formula & symmetry & functional & result \\
\hline
lithium lanthanum yttrium selenide (Li$_2$LaYSe$_4$) & P2/m & r2SCAN meta-GGA & E$_{form}$ -2.0 eV/atom \\
intermetallic Hf$_3$Pb & Cmcm & HSE06 hybrid DFT & electronic density of states near the Fermi level (within about 0.2 eV) 0.663 states/eV per atom \\